formula; system; functional; remark; adsorption energy penalty vs. the clean surface (positive = weaker binding) [eV]
AlH3(N(CH3)3) on Mo(110) with 8.0 Cl nm⁻² preadsorbed; supercell area of 1.12 nm²; rev-vdW-DF2; "this method missed its lab check on clean surfaces; the layer rearranges into a higher form than its reference, and a lower one may exist; it may split as it lands; an adsorbed state may be short-lived"; 1.76